First-principles data

the gas-phase reaction Ru(C2H5)Cp(CO)2 + Si(NH2)4 → Ru(C2H5)(NH2)(CO)2 + Si(NH2)3(cyclo[CHCHCHCHCH]), second reactant: a molecular model of an amino group; surface modeled: silicon nitride by ωB97X-D3(BJ) -> r_Ru–N (new bond in product 1) 1.96 Å, MBO of the newly formed Ru–N bond in product 1 0.88, Hirshfeld charge of Ru in the first product 0.35 e, Si-C distance (new bond, second product) 1.91 Å, MBO(Si–C) for the new bond in the second product 0.92, Hirshfeld charge on Si in the second product 0.45 e